Zr3SnO8 (P-1) by r2SCAN → electronic permittivity by r2SCAN 4.71
Al2MoO6 (P42/mnm) by r2SCAN → electronic permittivity by r2SCAN 5.24
Ga7AlAs8 (F-43m) by r2SCAN → electronic permittivity by r2SCAN 11.12
AgZnGaTe3 (Cm) by r2SCAN → electronic permittivity by r2SCAN 9.46
rhombohedral K2Sn2O3 (R-3m) by r2SCAN → electronic permittivity by r2SCAN 4.63
Na2SnSe3 (P21/c) by r2SCAN → electronic permittivity by r2SCAN 5.13
CaZnO2 (Pnma) by r2SCAN → electronic permittivity by r2SCAN 4.03
V2O3(SeO4)2 (C2/c) by r2SCAN → electronic permittivity by r2SCAN 4.10
Mg3SeS2 (P-3m1) by r2SCAN → electronic permittivity by r2SCAN 5.19
BaSiO3 (barium metasilicate) (C2/c) by r2SCAN → electronic permittivity by r2SCAN 2.69
CsCu5S3 (Pmma) by r2SCAN → electronic permittivity by r2SCAN 8.01
pyrochlore yttrium digermanate by r2SCAN → electronic permittivity by r2SCAN 4.08